DFT results

Q: What does DFT-r2SCAN give for the (001) Cu2AuGa8 surface (P4/mmm)?
A: The surface energy σ is 0.79 J m-2.

Task: estimate the r²SCAN+D4 result for the (0001) Mo2CF2 surface (P-3m1).
Answer: surface energy σ 0.20 J m-2

Q: What does DFT-r2SCAN give for the (101) surface of TlPO3 (P-421c)?
A: The surface energy σ is 0.20 J m-2.

Task: estimate the r²SCAN+rVV10 result for the (10-11) InGe2O6 surface (P-31m) (remark: may be polar).
Answer: surface energy σ 0.95 J m-2

Task: estimate the DFT-r2SCAN result for the (10-12) BaPd surface (P63/mmc).
Answer: surface energy σ 0.62 J m-2

Q: What does DFT-r2SCAN give for the (-111) Ca6La6ScGa6Al6Hf6SbO48 surface (P1) (remark: may be polar)?
A: The surface energy σ is 1.45 J m-2.

Q: What does DFT-r2SCAN give for the (110) surface of ZnAs2 (P21/c)?
A: The surface energy σ is 0.45 J m-2.

Task: estimate the r²SCAN+rVV10 result for the (11-21) Te3S surface (P3121).
Answer: surface energy σ 0.29 J m-2

Task: estimate the r²SCAN+rVV10 result for the (100) Cd2SbAs surface (Pca21).
Answer: surface energy σ 0.57 J m-2

Q: What does DFT-r2SCAN give for the (310) MgGaF3 surface (Pm-3m)?
A: The surface energy σ is 0.38 J m-2.

Task: estimate the DFT-r2SCAN result for the (0001) PbNb2O6 surface (P-31m) (remark: may be polar).
Answer: surface energy σ 1.24 J m-2

Task: estimate the DFT-r2SCAN result for the (100) beta-Ta surface (P42/mnm).
Answer: surface energy σ 2.85 J m-2
In the lab, Ta (Im-3m) shows a mean surface energy of 2.5 J/m² (solid at melting point).

Task: estimate the DFT-r2SCAN result for the (102) ZnInGaGeN4 surface (I-4).
Answer: surface energy σ 1.75 J m-2

Task: estimate the DFT-r2SCAN result for the (100) CdAsP surface (I212121).
Answer: surface energy σ 0.60 J m-2

Q: What does DFT-r2SCAN give for the (10-14) surface of ilmenite NiTiO3 (R-3)?
A: The surface energy σ is 1.10 J m-2.

Task: estimate the r²SCAN+rVV10 result for the (001) PbYBiZrO6 surface (P4bm) (remark: may be polar).
Answer: surface energy σ 0.49 J m-2

Task: estimate the DFT-r2SCAN result for the (10-1) Tl2LuSc5Te10 surface (C2/m).
Answer: surface energy σ 0.33 J m-2

Q: What does DFT-r2SCAN give for the (0001) V4PtAu5N2 surface (P-6m2)?
A: The surface energy σ is 0.81 J m-2.

Task: estimate the r²SCAN+rVV10 result for the (110) CsRu(CN)3 surface (I-43m).
Answer: surface energy σ 0.86 J m-2

Task: estimate the DFT-r2SCAN result for the (112) surface of tetragonal Mo2B (I4/mcm).
Answer: surface energy σ 3.25 J m-2

Q: What does DFT-r2SCAN give for the (101) Zr2OsPtSb2 surface (P-4m2) (remark: may be polar)?
A: The surface energy σ is 1.66 J m-2.

Task: estimate the DFT-r2SCAN result for the (321) surface of CoRu3Ga4 (Im-3m).
Answer: surface energy σ 1.94 J m-2

Q: What does DFT-r2SCAN give for the (100) surface of HgZnSe2 (Pna21)?
A: The surface energy σ is 0.25 J m-2.

Task: estimate the DFT-r2SCAN result for the (10-11) GeSiB38As38 surface (P3) (remark: may be polar).
Answer: surface energy σ 1.70 J m-2